Calculated properties

1. [Fe(C3H5O3)(H2O)4]²⁺ complex in water, octahedral, sextet, ligand bound by 1 alcohol O and 1 carboxyl O, protonated at carboxyl O; ligand, in any protonation state: L-lactate: B3LYP-D4/C-PCM with no outer waters bond length from Fe to the ligand's alcohol O 1.844 Å, d(Fe–O_carboxyl) 2.136 Å, distance from Fe to the nearest coordinated water oxygen 2.072 Å, longest Fe–water bond distance 2.105 Å